TiIrSi₂ (space group Pmn2₁) by PBE -> E_form -0.6 eV per atom
Pt3CoSi4 (space group P21/m) by PBEsol -> E_form -0.7 eV per atom
PbGe₅ (space group C2/m) by PBE+D3 -> E_form 0.1 eV per atom
Co₂Cu (space group P2/m) by PBEsol -> E_form 0.1 eV per atom
Pb₄SnSeTe₂S₂ (space group Imm2) by MS2 (remark: doubtful: it includes the strain energy of another functional's geometry) -> E_form -0.4 eV per atom
ScHfCo₂ (space group Fm3̄m) by BLYP (remark: doubtful: it includes the strain energy of another functional's geometry) -> E_form -0.5 eV per atom
Sc5AlN6 (space group C2/m) by PBE (remark: doubtful: it includes the strain energy of another functional's geometry) -> E_form -1.8 eV per atom
Ta₂WMo₂ (space group Cm) by PET-OMat-S (machine-learned potential) -> E_form -0.1 eV per atom
ZrWC₂ (space group P6̄m2) by PBEsol -> E_form -0.2 eV per atom
TiTaAl₄ (space group Amm2) by PBEsol -> E_form -0.3 eV per atom
CoNiSi4 (space group P4/mmm) by PBE (remark: doubtful: it includes the strain energy of another functional's geometry) -> E_form -0.4 eV per atom
BaZnAsF (space group P4/nmm) by LDA (remark: doubtful: it includes the strain energy of another functional's geometry) -> E_form -2.0 eV per atom